DFT results

- methylated amorphous SiO2 (a model of SiOCH), with 2.8 Si-CH3 and 1.4 OH per nm², bis(ethylcyclopentadienyl)ruthenium adsorbed on a full inhibitor layer of HCOOH (bound by HCOOH + OH* → CHO2* + H2O; 1.4 per nm²), less one molecule per cell,, 1.45 nm² cell: ωB97M-V//r²SCAN+rVV10 (remark: not checked against measurements; one patch of a glass that a learned potential made; the slab may have a lower form) molecular adsorption energy (negative if bound) -0.74 eV